DFT results

With r2SCAN on r2SCAN+rVV10 geometries, we obtain for a surface W atom (bonded to 10 W, and to O of the adsorbate; 0.2 Å above the adsorbate-free surface's top heavy atom; one of 3 alike) beside intact adsorbed Hf(OMe)4 on W(110) (clean surface) (surface coverage 0.88 nm⁻²) a Bader charge of W (ground state) of 0.34 e, a Bader charge of W (with the core hole, counting its charge) of -0.24 e and a range of the initial-state W 4f7/2 shifts over the like atoms (highest less lowest) of 0.22 eV. With PBE0-D3(BJ), we obtain for the gas-phase reaction MoF2(OH)3 → MoF2(OH)2 + OH a Mo-O distance to the leaving ligand in the reactant of 1.872 Å, a total Wiberg-Mayer bond order to the leaving ligand of 0.96, a relaxed force constant of the bond that breaks of 376 N/m, a Bader charge on the leaving ligand in the reactant of -0.49 e and an electronic dissociation energy to unrelaxed fragments of 416 kJ/mol. Calculations on the reaction AlCpI* → AlI* + (Cp)* on Al/Sc-terminated Al3Sc(111) with r2SCAN+rVV10//rev-vdW-DF2 (remark: this method puts whole depositions too far uphill) yield a reaction energy (each species adsorbed separately) of -0.60 eV. With HSE06 + a hydrogenic model with r2SCAN's band mass, we obtain for S incorporated on the N sublattice in cubic boron nitride (BN) (F-43m, no. 216) (remark: the host's gap may be too narrow; this method missed its lab check) a transition level above valence band (+1/0) of 5.68 eV and a transition level below conduction band (+1/0) of 0.11 eV. Experiment gives BN (cubic, F-43m) a defect level below the conduction band of 0.32 eV (single crystal, for S, donor, activation energy). Calculations on an O vacancy near the interface of amorphous Al2O3 on β-Ga2O3(-201) (4.4 Å into the amorphous Al2O3 from interface 2, at a site bonded to 3 Al) with hybrid DFT (HSE06) (remark: one site in one model; a nearby site is lower; a lower state of another sort isn't counted; a lower structure may be missing; this method missed its lab check) yield an effective correlation energy U (charge +1) of 0.54 eV. With r2SCAN with a full core hole, we obtain for an O atom (neighbours Ga at 1.84 Å (which has 4 O), In at 2.07 Å (5 O), In at 2.17 Å (5 O)) in a-InGaZnO4 (cooling rate 270 K/ps) (defect-free, melt-quenched sample 1, broadened by 1 eV, energy scale aligned to the experimental peak of ZnO) (remark: not checked against measurements; a learned potential made the glass) a peak cross-section of the O K-edge absorption (1st of 4 peaks) of 1.11 Mb, a peak cross-section of the O K-edge absorption (2nd of 4 peaks) of 0.82 Mb, a peak cross-section of the O K-edge absorption (3rd of 4 peaks) of 0.50 Mb and a peak cross-section of the O K-edge absorption (4th of 4 peaks) of 0.50 Mb. Calculations on the complexation reaction [FeF3(H2O)3] + F⁻ ⇌ [FeF4(H2O)2]⁻ + H2O in aqueous solution with ωB97M-V/SMD//B3LYP-D4 with no outer waters (remark: this method missed its lab check; the method's mean absolute error on like measurements is 8.1 log units) yield a log10 of the binding constant at 25 °C of 15.8 and a standard Gibbs energy of reaction at 25 °C of -90.0 kJ/mol. With HSE06-D3(BJ)//r2SCAN+rVV10, we obtain for the reaction CH3* + H* → CH4(g) (recombinative desorption) at the two atoms of one dimer (Si-CH3 and Si-H) on otherwise H-covered Si(001)-2×1 (2.36 nm² cell) (remark: r2SCAN+rVV10 missed its lab check on barriers) an activation barrier of 2.90 eV and a reverse barrier (from the adsorbed products) of 1.12 eV. Calculations on the gas-phase dipolar dissociation e⁻ + MnH(CO)3 → MnH(CO)2⁻ + CO⁺ + e⁻ with PBE0-D3(BJ)//ωB97X-D3(BJ) (remark: not checked against measurements; a ground state's spin is unsure) yield a thermochemical threshold energy at 0 K of 13.61 eV. Calculations on gaseous MoF4 (name: molybdenum tetrafluoride) with r2SCAN-D4//ωB97X-D3(BJ) (remark: the singlet is spin-contaminated, so the true gap is probably about twice this) yield an electronic energy of the singlet relative to the triplet of 0.48 eV. Calculations on the gas-phase dissociation GaCl2(OtBu) → GaCl(OtBu) + Cl with ωB97M-V//ωB97X-D3(BJ) (remark: not checked against measurements) yield a bond dissociation energy at 0 K of 4.20 eV. Calculations on the reaction CHC* → CH* + C* on Mo(111) with harmonic transition-state theory on RPBE//rev-vdW-DF2 yield a log10 of the forward rate constant in s⁻¹ (200 °C) of 0.7, a log10 of the forward rate constant in s⁻¹ (300 °C) of 2.9, a log10 of the forward rate constant in s⁻¹ (400 °C) of 4.5 and a log10 of the backward rate constant in s⁻¹ (300 °C, per site at unit coverages) of 6.2. With PBEsol on HSE06 geometries, we obtain for Cr incorporated on the Hf sublattice in monoclinic hafnium oxide (charge +1, spin 1/2, about C1 symmetry, nucleus: Cr with 6 O at 1.64 to 2.22 Å, part of the defect and with the most spin) a net spin on the atom (in its Voronoi cell) of 1.038 electrons. With PBEsol on HSE06 geometries, we obtain for the model's 2 C atoms bonded to three Si and one H in the 4H-SiC in a stack of SiO2/4H-SiC(1-100) (remark: atoms' shifts narrowly missed their lab check; one small model of the interface) a mean initial-state C 1s binding-energy shift (relative to the mean line inside the 4H-SiC) of -0.23 eV, a lowest initial-state C 1s binding-energy shift (relative to the mean line inside the 4H-SiC) of -0.27 eV and a highest initial-state C 1s binding-energy shift (relative to the mean line inside the 4H-SiC) of -0.19 eV. Calculations on the reaction O-H* + HfCp(NMe2)3 → O-Hf(NMe2)3* + CpH (HfCp(NMe2)3 = (cyclopentadienyl)tris(dimethylamido)hafnium) on amorphous Si2N2O with 1.7 NH2, 3.4 OH and 3.4 NH per nm² (1.18 nm² cell, gas at 10 Pa) with transition-state theory on HSE06-D3(BJ)//r2SCAN+rVV10 (remark: r2SCAN+rVV10 missed its lab check on sticking probabilities; its edge-sharing tetrahedra may be unusually reactive; one patch of a glass that a learned potential made; the slab has a lower form; with estimated vibrations) yield a log10 of the rate constant of the reaction from the adsorbed state in s⁻¹ (250 °C) of 3.4. Calculations on a Br atom (bonded to Al of the surface) of reacted SiBr4 (split into Br3HOSi (with OH from the slab, with no bond to the surface) and Br (on Al)) on amorphous Al2O3 with 7.2 OH groups/nm² (surface coverage 0.90 nm⁻²) with r2SCAN ΔSCF on r2SCAN+rVV10 geometries (remark: not checked against measurements; one small patch, and a learned potential made the glass; the surface is metastable, as it has a lower form; other products may be lower) yield a core-level Br 3d5/2 binding-energy shift (relative to Br bonded to Si in gaseous SiBr4) of -2.64 eV, an initial-state part of the Br 3d5/2 shift (relative to Br bonded to Si in gaseous SiBr4) of -2.02 eV and a final-state (screening) part of the Br 3d5/2 shift (relative to Br bonded to Si in gaseous SiBr4) of -0.62 eV. Calculations on Mg incorporated on the Si sublattice in 4H-silicon carbide (Si_k site, net magnetic moment 1 μB when the charge is -1 and 0 μB when it is -2) with HISS + one-dimensional multiphonon theory with HSE06 coupling (remark: from an extrapolated curve; other routes probably dominate; such values missed their lab check badly, and real capture can be far faster) yield a direct multiphonon capture cross-section at 300 K (hole capture at charge -2) of 3e-16 cm². Calculations on the reaction [In(H2O)6]³⁺ + NH2OH ⇌ [In(NH2OH)(H2O)5]³⁺ + H2O in aqueous solution (ligand, in any protonation state: hydroxylamine) with ωB97M-V/SMD//B3LYP-D4 with 12 explicit outer waters plus a DLPNO-CCSD(T) correction found without them (remark: the same calculation in ωB97M-V/SMD missed its lab check; the method's mean absolute error on like measurements is 2.3 log units) yield a log10 of the binding constant at 25 °C of 4.0. Calculations on Ti(cyclo[CCHCHCHCH])Cl3 adsorbed on Si-terminated C54-TiSi2(111) with RPBE//rev-vdW-DF2 (remark: the same calculation in rev-vdW-DF2 missed its lab check) yield a formation energy (against Ti(s), CH4(g), HCl(g) and H2(g)) of 2.72 eV. With transition-state theory on optB88-vdW//r2SCAN+rVV10, we obtain for RuO4 adsorbed on a full inhibitor layer of pyridine (bound by pyridine → C5H4N* + ½ H2; 4.7 per nm²), less one molecule per cell, on bare Cu(111) slab (1.48 nm² periodic slab model) (remark: not checked against measurements; with estimated vibrations) a Arrhenius activation energy of molecular desorption (250 °C) of 2.89 eV, a log10 of the rate constant of molecular desorption in s⁻¹ (150 °C) of -17.4, a log10 of the rate constant of molecular desorption in s⁻¹ (250 °C) of -10.8 and a log10 of the rate constant of molecular desorption in s⁻¹ (350 °C) of -6.4. With r2SCAN+rVV10, we obtain for RuO4 adsorbed on amorphous Si3N4 with 4.3 NH2 and 4.3 NH per nm² (1.16 nm² cell) (remark: an electron probably moves on adsorption; its electronic state is in doubt; one patch of a glass that a learned potential made; the slab has a lower form) a shortest distance from the molecule's O to the surface's Si of 1.71 Å, a shortest distance from the molecule's Ru to the surface's N of 2.25 Å, an elongation of the molecule's most stretched Ru-O bond on adsorption of 12 % and a net Bader charge of the adsorbed molecule of -1.37 e. With PBE0-D3(BJ)//ωB97X-D3(BJ), we obtain for the gas-phase dissociative electron attachment e⁻ + GaF3(py) → GaF2(py)⁻ (as loosely held pieces) + F (py: pyridine) (remark: not checked against measurements) a thermochemical threshold energy at 0 K of 3.33 eV. With TASK on r2SCAN+rVV10 geometries, we obtain for 2H-WSe2 (P63/mmc) with a substitutional Nb_W density of 5.0×10²⁰ cm⁻³ (3.12% of the W sublattice) (ordered uncharged dopants in a bulk layered crystal, r2SCAN+rVV10-optimized lattice of the undoped material, spin-orbit effects ignored) (remark: not checked against measurements) a calculated band gap of the undoped host of 1.395 eV. Calculations on CH3N(C)CHC* dissociation into CH3NC* and CHC* on the Al/Co-terminated CoAl(110) surface with harmonic transition-state theory on r2SCAN+rVV10//rev-vdW-DF2 (remark: the same calculation in rev-vdW-DF2 missed its lab check on barriers; a much lower path may exist; the slab's lower magnetic state isn't used) yield a log10 of the backward rate constant in s⁻¹ (300 °C, per site at unit coverages) of 1.3. Calculations on the aqueous protolysis reaction [Cr(NH3)4(H2O)2]³⁺ ⇄ [Cr(NH3)4(OH)(H2O)]²⁺ + H⁺ with ωB97M-V/C-PCM//B3LYP-D4 with no outer waters and a literature proton hydration energy (remark: the same calculation in ωB97M-V/SMD missed its lab check) yield a pKa at 25 °C of -5.4. Calculations on tetragonal LaCuAl3 (I4mm, no. 107) (r²SCAN geometry) with r2SCAN + Boltzmann transport with a constant mean free path (remark: this method missed its lab check) yield an ordinary weak-field Hall coefficient at 295 K (negative if electron-like) (field along a) of 4.18 ×10⁻¹⁰ m³/C, an ordinary weak-field Hall coefficient at 295 K (negative if electron-like) (field along c) of 4.36 ×10⁻¹⁰ m³/C and an ordinary weak-field Hall coefficient at 295 K (negative if electron-like) (averaged over directions) of 4.24 ×10⁻¹⁰ m³/C. Calculations on Al(CH3CH(CH2)CH3)2(CH2CHCH2) adsorbed on Al/Ni-terminated NiAl(110) with rev-vdW-DF2 (remark: this method missed its lab check on binding energies; some starts fell apart, so it may be short-lived) yield a harmonic free energy of adsorption at 10 Pa (200 °C) of -0.13 eV, a harmonic free energy of adsorption at 10 Pa (300 °C) of 0.18 eV and a harmonic free energy of adsorption at 10 Pa (400 °C) of 0.48 eV. With transition-state theory on HSE06-D3(BJ)//r2SCAN+rVV10, we obtain for trimethylindium adsorbed on a full inhibitor layer of (dimethylamino)trimethylsilane (bound by SiMe3(NMe2) + H* → SiC3H9* + C2H7N; 2.8 per nm²) on amorphous SiO2 with 4.1 OH/nm² (1.45 nm² periodic slab model) (remark: not checked against measurements; one patch of a glass that a learned potential made; the slab has a lower form; with estimated vibrations) a Arrhenius activation energy of molecular desorption (250 °C) of 0.50 eV, a log10 of the rate constant of molecular desorption in s⁻¹ (150 °C) of 10.3, a log10 of the rate constant of molecular desorption in s⁻¹ (250 °C) of 11.5 and a log10 of the rate constant of molecular desorption in s⁻¹ (350 °C) of 12.3. Calculations on the Si(NH2)2F-NHSiH3 + H2O reaction in aqueous solution (Si–N cleavage, silicon nitride cluster model) (1 further explicit water, in pure water, associative path) with DLPNO-CCSD(T)/CBS//B3LYP-D4 plus ωB97M-V/SMD solvation (remark: this method missed its lab check; the change with temperature is unreliable; ωB97M-V's Si-N barriers are far below those from measured etch rates) yield a log10 of the Eyring rate per bond in s⁻¹ (80 °C, in pure water) of -1.0 and a log10 of the Eyring rate per bond in s⁻¹ (160 °C, in pure water) of 0.0. Calculations on a single Rh adatom on Rh(111) with 25% of the surface-layer atoms replaced by Pt with DFT (PBEsol) (remark: not checked against measurements; functionals disagree on its spin; the added element's arrangement is assumed) yield a hopping diffusion barrier in the easiest direction of 0.222 eV. With r2SCAN+rVV10, we obtain for a C atom (bonded to H, O and 2 C) of intact adsorbed AlMe2(OiPr) on Ru(0001) (clean surface) (surface coverage 0.99 nm⁻²) (remark: at best metastable, as a reacted form is lower) a bond length C-H of 1.12 Å, a bond length C-O of 1.43 Å, a bond length C-C of 1.51 Å and a height above the adsorbate-free surface's top heavy atom of 2.9 Å. Calculations on In (I4/mmm) (r2SCAN structure) with LAK + Boltzmann transport with a constant mean free path (remark: not checked against measurements) yield a transverse orbital magnetoresistance Δρ/ρ (averaged over three axes, with field times mean free path at 100 T nm) of 0.73 %, a transverse orbital magnetoresistance Δρ/ρ (averaged over three axes, with field times mean free path at 1000 T nm) of 18 %, a longitudinal orbital magnetoresistance Δρ/ρ (averaged over three axes, with field times mean free path at 100 T nm) of 0.27 % and a longitudinal orbital magnetoresistance Δρ/ρ (averaged over three axes, with field times mean free path at 1000 T nm) of 6.4 %.